First-principles data

Within HSE, a Ge–N defect pair (Ge_C–N_C) in cubic diamond (C) (charge 0, spin 1/2, about Cs symmetry, nucleus: C with 4 C at 1.53 to 1.54 Å, 3.72 Å from the atom with the most spin, mean of 2 alike) is found to have a ¹³C isotropic hyperfine parameter a_iso of 13.4 MHz, a b(¹³C) (where A∥ = a + 2b) of 1.23 MHz, a ∫(ρ↑ − ρ↓) dV over the atom's Voronoi cell of 0.010 electrons, a s contribution to the site's PAW-sphere spin magnetisation of 0.002 electrons and a site-projected net spin of p character (PAW sphere) of 0.005 electrons.

Within r2SCAN on HSE06 geometries, a C–Si defect pair (C_Si–Si_C) in 4H-SiC (4H polytype, charge +1, spin 1/2, on the hexagonal site of C and the quasi-cubic site of Si, about Cs symmetry, nucleus: C with 4 Si at 1.85 to 1.90 Å, 3.2 Å from the atom with the most spin, mean of 2 alike) (remark: in a test radical the isotropic part was over 25% off the all-electron value) is found to have a ¹³C isotropic hyperfine parameter a_iso of 6.43 MHz and a b(¹³C) (where A∥ = a + 2b) of 3.21 MHz.